First-principles data

[r2SCAN] largely disordered AlMg on amorphous HfO2 (remark: a learned potential made the glass): separated-electrode WF = 3.669 eV, unrelaxed work of separation = 2.673 J/m2